Calculated properties

A 2D sheet of Sb$_{2}$Te$_{3}$ (uniaxial ε = +1.6% along the shortest lattice translation) was studied in LDA, where its ionization potential equals 5.1 eV.
A sheet of GeSnSe4 (+0.8% biaxial strain in its plane) was studied in PBE0@PBE, where its ionization potential equals 6.8 eV.
A sheet of GeSb2Se4 was studied in LDA (remark: doubtful), where its ionization potential equals 5.7 eV.
Within HSE06@PBE, a 2D sheet of AlS (lattice parameters set to GaS values) is found to have an ionization potential of 6.6 eV.
A 2D sheet of HfSTe (biaxially strained in plane by -0.5%) was studied in HSE06 (remark: doubtful), where its ionization potential equals 4.7 eV.
Within HSE06@PBE, a 2D sheet of BiSb$_{5}$Te$_{9}$ (uniaxial ε = +1% along the shortest lattice translation) is found to have an ionization potential of 5.3 eV.
A 2D sheet of SSeW was studied in r2SCAN (remark: doubtful), where its ionization potential equals 5.3 eV.
A 2D sheet of ordered In$_{0.5}$Ga$_{0.5}$S (lattice parameters set to InGaSe$_{2}$ values) was studied in PBEsol+D3 (remark: doubtful), where its ionization potential equals 6.1 eV.
Within r2SCAN+rVV10, a 2D sheet of BiSb$_{5}$Sn$_{3}$Te$_{12}$ is found to have an ionization potential of 5.1 eV.
A 2D sheet of PtS$_{6}$TiZr (biaxially strained in plane by +0.75%) was studied in PBE, where its ionization potential equals 6.2 eV.
A 2D sheet of Ga$_{3}$S$_{2}$Te was studied in PBEsol, where its ionization potential equals 5.7 eV.
A 2D sheet of ordered W$_{0.5}$Mo$_{0.5}$STe was studied in r2SCAN, where its ionization potential equals 5.2 eV.
Within rev-vdW-DF2, a sheet of CdPb3O4 (+1.6% biaxial strain in its plane) (remark: doubtful) is found to have an ionization potential of 4.4 eV.
Within MS2, a sheet of ZrS2 is found to have an ionization potential of 6.8 eV.
Within r2SCAN, a sheet of Sb2SeTe2 is found to have an ionization potential of 5.0 eV.
Within PBEsol+SOC, a 2D sheet of AlInO$_{3}$ (remark: doubtful) is found to have an ionization potential of 8.0 eV.
Within HSEsol, a 2D sheet of Bi$_{2}$MnS$_{4}$ is found to have an ionization potential of 6.2 eV.
Within WC, a 2D sheet of ordered Sn$_{0.5}$Ge$_{0.5}$S$_{2}$ (uniaxial strain ε$_{yy}$ = +2%, y in-plane and ⊥ shortest lattice vector) is found to have an ionization potential of 6.9 eV.
A sheet of SnGeSSe (+1% biaxial strain in its plane) was studied in PW91 (remark: doubtful), where its ionization potential equals 4.9 eV.
Within PBE, a 2D sheet of AlSbSe$_{2}$Te (remark: doubtful) is found to have an ionization potential of 5.0 eV.
Within HSE06, a 2D sheet of HfS$_{2}$ (biaxially strained in plane by +1.5%) is found to have an ionization potential of 7.0 eV.
A 2D sheet of ordered Hf$_{0.5}$Zr$_{0.5}$SSe (biaxially strained in plane by -1%) was studied in HSE06@PBE, where its ionization potential equals 6.2 eV.
A 2D sheet of ordered Sn$_{0.5}$Ge$_{0.5}$Se$_{0.25}$Te$_{0.75}$ (biaxially strained in plane by +0.8%) was studied in HSE03 (remark: doubtful), where its ionization potential equals 4.2 eV.
A 2D sheet of SnTe was studied in r2SCAN, where its ionization potential equals 4.3 eV.